DFT results

[r2SCAN with semicore states] low-density amorphous InGaZnO₄ (4.75 g/cm³), O atom (bonded to 2 In, 1 Ga and 1 Zn at 1.88 to 2.36 Å), pristine, quenched model 1 (remark: such values missed their lab check; a learned potential made the glass): NQCC C_Q for ¹⁷O = 4.17 MHz